Crystal	Case	Functional	Remark	Result
elementary step BN(CH3)2* + * → N(CH3)2* + B* on Mo(111)	-	optB88-vdW//rev-vdW-DF2	not checked against measurements	reaction energy (each species adsorbed separately) 0.26 eV
amorphous HfO2 with 6.7×10¹⁴ OH/cm²	reaction MoO2Cl2 → MoO2Cl* + Cl* at a full inhibitor layer of butanethiol (bound by BuSH + OH* → C4H9S* + H2O; 3.3 per nm²), less one molecule per cell,, in-plane cell area 1.19 nm²	ωB97M-V//r2SCAN+rVV10	not checked against measurements; in the adsorbed product the ligand only bridges to the surface; one patch of a glass that a learned potential made	reaction energy (from the separated reactants to the adsorbed products) -1.35 eV